DFT results

La2RhAgC (No. 123) | DFT (r2SCAN) | imaginary part of the dielectric constant due to interband transitions at 3 eV: 6.2 | imaginary part of the dielectric constant due to interband transitions at 5 eV: 6.0